Computed values

## am-InGaZnO4, Ga atom (neighbours O at 1.81, 1.84 and 1.87 Å; nearest metal Ga at 2.87 Å; 1.84 Å from the defect) with the most spin in its sphere at an O vacancy (charge +1; the missing O was bonded to 1 In, 2 Ga and 1 Zn; nearest metals Ga at 1.8 Å, Zn at 2.1 Å, In at 2.3 Å, Ga at 2.3 Å and Ga at 3.4 Å)
LAK on r2SCAN geometries results
remark: not checked against measurements; a learned potential made the glass; it may ionize in a larger cell; the isotropic part lacks core polarization; this form is never the stable one in HSE06
isotropic ⁶⁹Ga hyperfine coupling: 1693 MHz
principal ⁶⁹Ga hyperfine value (smallest in size): 1633 MHz
principal ⁶⁹Ga hyperfine value (middle in size): 1636 MHz
principal ⁶⁹Ga hyperfine value (largest in size): 1811 MHz

## am-Ga2O3, Ga atom (neighbours O at 1.87, 1.92 and 1.94 Å; nearest metal Ga at 2.88 Å; 1.91 Å from the defect) with the most spin in its sphere at an O vacancy (charge +1; the missing O was bonded to 2 Ga; nearest metals Ga at 1.7 Å, Ga at 1.9 Å, Ga at 3.0 Å, Ga at 3.5 Å and Ga at 3.6 Å)
HSE06 on r2SCAN geometries results
remark: not checked against measurements; a learned potential made the glass; this method's Ga and In couplings were 30 to 70% too small in two measured radicals; the isotropic part lacks core polarization; this form is never the stable one in HSE06
isotropic ⁶⁹Ga hyperfine coupling: 2995 MHz
principal ⁶⁹Ga hyperfine value (smallest in size): 2919 MHz
principal ⁶⁹Ga hyperfine value (middle in size): 2920 MHz
principal ⁶⁹Ga hyperfine value (largest in size): 3146 MHz

## amorphous multicomponent oxide with In, Ga and Zn cations in a mole ratio of 1:4:1, Ga atom (neighbours O at 1.90, 1.93, 1.93, 1.98 and 2.02 Å; nearest metal Ga at 2.97 Å; 3.43 Å from the defect) at interstitial H (charge 0; as H on metal; nearest metals Zn at 2.0 Å, Ga at 2.1 Å, Ga at 2.6 Å, Ga at 2.9 Å and Ga at 3.2 Å)
r2SCAN results
remark: a learned potential made the glass; this method's Ga and In couplings were 30 to 70% too small in two measured radicals; the isotropic part lacks core polarization; this form is never the stable one in HSE06
isotropic ⁶⁹Ga hyperfine coupling: -15.1 MHz
principal ⁶⁹Ga hyperfine value (smallest in size): -14.5 MHz
principal ⁶⁹Ga hyperfine value (middle in size): -15.2 MHz
principal ⁶⁹Ga hyperfine value (largest in size): -15.6 MHz

## Ga-Zn-O in the amorphous phase (Ga:Zn at. ratio 5:1), Ga atom (neighbours O at 1.81, 1.86 and 1.87 Å; H at 1.65 Å; nearest metal Ga at 2.72 Å; 1.65 Å from the defect) at an O vacancy holding one H (charge 0; as H on metal; the missing O was bonded to 2 Ga and 1 Zn; nearest metals Ga at 1.8 Å, Zn at 2.0 Å, Ga at 2.2 Å, Ga at 2.6 Å and Ga at 2.8 Å)
r2SCAN results
remark: not checked against measurements; a learned potential made the glass; this method's Ga and In couplings were 30 to 70% too small in two measured radicals; the isotropic part lacks core polarization; this form is never the stable one in HSE06
isotropic ⁶⁹Ga hyperfine coupling: 59.9 MHz
principal ⁶⁹Ga hyperfine value (smallest in size): 46.1 MHz
principal ⁶⁹Ga hyperfine value (middle in size): 47.3 MHz
principal ⁶⁹Ga hyperfine value (largest in size): 86.3 MHz

## Ga-Zn-O in the amorphous phase (Ga:Zn at. ratio 1:1), Ga atom (neighbours O at 1.79, 1.83 and 1.86 Å; nearest metal Zn at 2.69 Å; 1.68 Å from the defect) with the most spin in its sphere at an O vacancy (charge +1; the missing O was bonded to 2 Ga and 1 Zn; nearest metals Ga at 1.7 Å, Ga at 1.9 Å, Zn at 2.6 Å, Zn at 2.8 Å and Ga at 3.3 Å)
r2SCAN results
remark: not checked against measurements; a learned potential made the glass; it may ionize in a larger cell; this method's Ga and In couplings were 30 to 70% too small in two measured radicals; the isotropic part lacks core polarization; this form is never the stable one in HSE06
isotropic ⁶⁹Ga hyperfine coupling: 1411 MHz
principal ⁶⁹Ga hyperfine value (smallest in size): 1354 MHz
principal ⁶⁹Ga hyperfine value (middle in size): 1357 MHz
principal ⁶⁹Ga hyperfine value (largest in size): 1522 MHz